ZrTiSi2O8 (space group I-4m2); vdW-DF-cx; energy of mixing ΔE_mix (reference states: ZrSiO4 and TiSiO4, both in space group I41/amd): 22.07 meV atom⁻¹